Computed values

formula & symmetry & system & method & remark & result \\
\hline
monoclinic BiSbTe$_3$ & Cm, #8 & - & r2SCAN+rVV10 & doubtful & DOS near E$_F$ (about ±0.2 eV) 0.025 states/eV per atom \\
hexagonal Cs$_3$NbAl$_2$Si$_3$ & P$\bar{6}$2m, #189 & - & PBE & - & DOS near E$_F$ (about ±0.2 eV) 0.972 states/eV per atom \\
Y2BiO2 & I4/mmm & - & PBEsol & doubtful & DOS near E$_F$ (about ±0.2 eV) 0.118 states/eV per atom \\
Si5C3 & Cm & -2.4% biaxial strain in the (001) plane & GFN1-xTB (tight binding) & - & DOS near E$_F$ (about ±0.2 eV) 0.081 states/eV per atom; E$_{strained}$ − E$_{unstrained}$ 14.12 meV per atom; mean in-plane stress σ$_∥$ (positive = tensile) -6.553 GPa \\
YCo3B2 & P6/mmm & +1% biaxial strain in the (0001) plane & revPBE & - & DOS near E$_F$ (about ±0.2 eV) 0.555 states/eV per atom \\
rhombohedral Hf$_2$Ti$_2$VN$_5$ & R$\bar{3}$m, #166 & -3% uniaxial strain along [11-20] & PBE & - & DOS near E$_F$ (about ±0.2 eV) 0.449 states/eV per atom; E$_{strained}$ − E$_{unstrained}$ 12.24 meV per atom; uniaxial stress σ (positive in tension) -12.75 GPa \\
orthorhombic ZrTiN & Pmn2$_1$, #31 & - & RPBE & - & DOS near E$_F$ (about ±0.2 eV) 0.507 states/eV per atom \\
HgB2CSn & Pmn21 & - & RPBE & - & DOS near E$_F$ (about ±0.2 eV) 0.252 states/eV per atom \\